First-principles data

Formula; Case; Functional; Remark; Result
a-SiO2 surface with OH coverage of 4.1 nm⁻²; "etch step (*O)2SiF2 + PF5(g) → (*O)SiF3 + *OPF4 (PF5 breaking the Si-O back bond; once the site has reacted with 1 HF), fourfold-coordinated Si, initially 1.57/1.58 Å from its F neighbors and 1.59/1.61 Å from its O neighbors, 1.59 Å bond dissociates, 1.45 nm² simulation cell"; HSE06-D3(BJ)//r2SCAN+rVV10; "not checked against measurements; one patch of a glass that a learned potential made; one site of one small amorphous model; the surface is metastable, as it has a lower form"; "energy of adsorption before reaction (negative = favourable) -0.53 eV; E_rxn (product minus isolated reactants) -0.56 eV"
clean Si0.25Ge0.75(001)-2×1; reaction BH3(g) → BH2* + H* (dissociative adsorption) at the two atoms of one dimer (bare Si and bare Si), 2.51 nm² cell; HSE06-D3(BJ)//r2SCAN+rVV10; "not checked against measurements; one random arrangement of the alloy"; "ΔE_ads before reaction (negative if bound) -2.12 eV; energy change on going from the separated reactants to the product -2.02 eV"
H-covered GaN(000-1); reaction GaCH3(g) + H* → GaH(CH3)* (insertion in a surface bond) at a surface N atom, H on three top atoms in four, 1.05 nm² cell; HSE06-D3(BJ)//r2SCAN+rVV10; not checked against measurements; "ΔE_ads before reaction (negative if bound) -1.42 eV; energy change on going from the separated reactants to the product -1.56 eV"
H-covered Si(001)-2×1; "reaction SiCl4(g) + H* → SiCl3* + HCl(g) (exchange with a surface group; the two bonds swap partners) at a surface Ge atom next to Si, 2.36 nm² cell"; ωB97M-V//r2SCAN+rVV10; not checked against measurements; "ΔE_ads before reaction (negative if bound) -0.37 eV; reaction energy from separated reactants to separated products 0.23 eV"
β-ZrF4(100); ligand transfer F* + SiHCl(CH3)2 → Cl* + SiHF(CH3)2, which hands Cl to a top Zr atom (originally bonded to 6 F), 1.54 nm² cell; HSE06-D3(BJ)//r2SCAN+rVV10; not checked against measurements; "adsorption energy of the reactant in the initial state, negative when bound -0.90 eV; reaction energy from the separated reactants to the separated products -0.12 eV; energy change from the separated reactants to the products as adsorbed, desorption not included -0.93 eV; desorption energy of the gaseous reaction product 0.80 eV"
clean Si(001)-(2×1); "reaction SiH3CH3(g) → SiH2CH3* + H* (dissociative adsorption; SiH2CH3 goes to the As atom and H to the Si atom) at the two atoms of one dimer (bare Si and bare As), 2.36 nm² surface cell"; rev-vdW-DF2//r2SCAN+rVV10; not checked against measurements; "ΔE_ads before reaction (negative if bound) -0.48 eV; energy change on going from the separated reactants to the product -1.29 eV"
surface-fluorinated α-Al2O3(0001), 15.3 F nm⁻²; ligand transfer F* + SiCl2(CH3)2 → Cl* + SiFCl(CH3)2, which hands Cl to a top Al atom (originally bonded to 3 O and 3 F), 1.37 nm² surface cell; rev-vdW-DF2//r2SCAN+rVV10; not checked against measurements; "adsorption energy of the reactant in the initial state, negative when bound -0.28 eV; net reaction energy including product desorption, relative to the separated reactants, for the lowest-energy surface form found 0.68 eV"
Cl-covered Si(111) with one adatom bound to each topmost Si; etch step (*Si)3SiCl + MeOH(g) → (*Si)3Si(OCH3) + HCl(g) (MeOH replacing Cl), 1.15 nm² surface cell; rev-vdW-DF2//r2SCAN+rVV10; not checked against measurements; "energy of adsorption before reaction (negative = favourable) -0.19 eV; reaction energy from separated reactants to separated products 0.04 eV; energy of reaction from infinitely separated reactants to surface-bound products prior to desorption -0.12 eV; energy required to desorb the volatile reaction product 0.16 eV"